Calculated properties

* orthorhombic BaSiO$_{2}$S (space group P2$_{1}$2$_{1}$2$_{1}$, no. 19): HSE06 calculated band gap 5.46 eV
* triclinic Li$_{2}$Sr$_{2}$BeO$_{4}$ (space group P-1, no. 2): r2SCAN net moment 0.00 μB/atom
* Mg7Ag (space group Im-3m): r2SCAN volume 21.0 Å³/atom
* hexagonal HfIr$_{3}$ (space group P6$_{3}$/mmc, no. 194): PBE density 20.03 g/cm³, energy above competing phases 39 meV/atom, cohesive energy 7.84 eV/atom, states at Fermi level 0.78 per eV per atom
* cubic FeIr (space group Pm-3m, no. 221): r2SCAN largest atomic moment 3.35 μB, magnetisation 0.00 T, size of the spin polarisation at Fermi level 0.0 %, lead of parallel spins over the best other order -138.2 meV per magnetic atom
* hexagonal KLiBeF$_{4}$ (space group P6$_{3}$, no. 173): r2SCAN energy of formation -3.33 eV/atom
* K4HfS4 (space group P-43m): HSEsol calculated band gap 3.52 eV
* RbNaMn2P2 (space group P4/nmm): r2SCAN+rVV10 volume 21.2 Å³/atom
* orthorhombic LiFeAs (space group Pnma, no. 62), transition: Néel: r2SCAN linear response Curie-Weiss temperature by linear response -305 K
* monoclinic SrAs$_{3}$ (space group C2/m, no. 12): r2SCAN+rVV10 net moment 0.00 μB/atom
* orthorhombic LuCu$_{3}$ (space group Cmcm, no. 63), NM calculation: PBE energy of formation -0.21 eV/atom
* orthorhombic LaAu$_{2}$Ga (space group Cmcm, no. 63): PBE energy of formation -0.72 eV/atom
* MnZrO3 (space group R3c): r2SCAN+U+rVV10 volume 12.1 Å³/atom
* monoclinic Hf$_{5}$Sn$_{2}$Se$_{12}$ (space group C2/m, no. 12): r2SCAN+rVV10 volume 27.8 Å³/atom
* tetragonal HoV$_{2}$Ru$_{4}$Ge$_{2}$ (space group P4/mmm, no. 123): PBE bulk modulus 172 GPa
* orthorhombic ZnBe$_{4}$O$_{5}$ (space group Cmc2$_{1}$, no. 36): r2SCAN calculated band gap 5.31 eV